According to DFT-r2SCAN, Rb2TeO4 (space group C2/m) has a field gradient Vzz (Te) of 1.48 ×10²¹ V/m² and a field gradient's asymmetry (Te) of 0.11.